Compound, System, Method, Remark, Result
an isolated pair of neutral I and Ta atoms, "lowest electronic state found, spin-unrestricted", scalar-relativistic LDA, unlike r2SCAN's, difference between the numbers of majority- and minority-spin electrons at 0.45 Å 2; difference between the numbers of majority- and minority-spin electrons at 1.5 Å 2; difference between the numbers of majority- and minority-spin electrons at 1.6 Å 2; difference between the numbers of majority- and minority-spin electrons at 1.8 Å 2; difference between the numbers of majority- and minority-spin electrons at 2 Å 2; difference between the numbers of majority- and minority-spin electrons at 2.2 Å 2
an isolated pair of neutral Na and Tc atoms, "lowest electronic state found, spin-unrestricted", scalar-relativistic ωB97M-V, unlike r2SCAN's, difference between the numbers of majority- and minority-spin electrons at 0.2 Å 2
isolated neutral H–Al atom pair, most stable electronic state found within the spin-unrestricted approach, scalar-relativistic r²SCAN, -, difference between the numbers of majority- and minority-spin electrons at 0.05 Å 2; difference between the numbers of majority- and minority-spin electrons at 0.07 Å 2; difference between the numbers of majority- and minority-spin electrons at 0.1 Å 2; difference between the numbers of majority- and minority-spin electrons at 0.125 Å 2; difference between the numbers of majority- and minority-spin electrons at 0.15 Å 2; difference between the numbers of majority- and minority-spin electrons at 0.2 Å 2
isolated neutral Cl–Ge atom pair, most stable electronic state found within the spin-unrestricted approach, scalar-relativistic ωB97M-V, unlike r2SCAN's, difference between the numbers of majority- and minority-spin electrons at 0.5 Å 1
an isolated pair of neutral Rh and Hg atoms, "lowest electronic state found, spin-unrestricted", scalar-relativistic r²SCAN, "spin-contaminated, so the true ground state's may differ", difference between the numbers of majority- and minority-spin electrons at 0.45 Å 1; difference between the numbers of majority- and minority-spin electrons at 1.2 Å 1; difference between the numbers of majority- and minority-spin electrons at 1.3 Å 1; difference between the numbers of majority- and minority-spin electrons at 2.4 Å 1
isolated neutral Co–Ag atom pair, most stable electronic state found within the spin-unrestricted approach, scalar-relativistic MP2, unlike r2SCAN's, difference between the numbers of majority- and minority-spin electrons at 1 Å 2; difference between the numbers of majority- and minority-spin electrons at 1.4 Å 0.00
isolated neutral Na–P atom pair, most stable electronic state found within the spin-unrestricted approach, scalar-relativistic r²SCAN, "spin-contaminated, so the true ground state's may differ", difference between the numbers of majority- and minority-spin electrons at 0.35 Å 0.00; difference between the numbers of majority- and minority-spin electrons at 0.4 Å 0.00; difference between the numbers of majority- and minority-spin electrons at 0.45 Å 0.00
isolated neutral Se–Sr atom pair, most stable electronic state found within the spin-unrestricted approach, scalar-relativistic LDA, unlike r2SCAN's, difference between the numbers of majority- and minority-spin electrons at 1.3 Å 0.00